| crystal | space group | system | theory | remark | average Fermi velocity [10⁵ m/s] |
|---|---|---|---|---|---|
| MgVPd₂ | P4/mmm | - | PBEsol | doubtful | 3.565 |
| Ti₃Ge | Pm3̄m | - | HISS | doubtful | 3.253 |
| LaCo₂Ag | P4/mmm | - | r2SCAN | - | 4.140 |
| Ba2IrCu | R3m | - | HSE06 | doubtful | 3.162 |
| Zr₂CuSn | P4/mmm | cell parameters taken from Ti₂CuSn | LDA | doubtful | 3.612 |
| MgIrP | P6̄m2 | - | TM | doubtful | 5.705 |
| HgHf₂Ti | P4/mmm | cell parameters taken from MgHf₂Ti | r2SCAN | - | 2.356 |